Calculated properties

When C15H13N3OS2 [P-1] is calculated with r²SCAN+rVV10 shifted to the HSE06 gap, the RI (long-wavelength limit) is 1.84, the electronic part of the relative permittivity (ε_el) is 3.40, the RI at 589 nm is 1.91, the zero-frequency electronic birefringence Δn(0) is 0.407, the optical birefringence at 589 nm is 0.472 and the Abbe's number is 17.